Simulation summary

| Compound | Case | Method | Remark | Out-of-plane electric field in the film (negative if it opposes the polarization) [MV/cm] |
|---|---|---|---|---|
| tetragonal-phase (P4mm) PbTiO3(001) with RuO2-terminated SrRuO3(001) top and bottom contacts shorted together | 17-cation-layer film, PbO termination, biaxial epitaxial strain of -2%, SrRuO3 (cubic perovskite) strained to the film lattice, abrupt monodomain model | TASK on r2SCAN+rVV10 geometries | not checked against measurements; sensitive to spin; carriers spilled into the film in r2SCAN+rVV10, so barriers and fields reflect a pinned band edge, not the interface | -6.2 |
| a shorted capacitor of polar (Pca21) ZrO2 (001) between C-ended TaC(111) electrodes | 8 cation planes thick, rock-salt TaC strained to fit the film, abrupt single-domain model, polarization counted from cubic fluorite | TASK on r2SCAN+rVV10 geometries | not checked against measurements; an electrode reconstructed | 0.2 |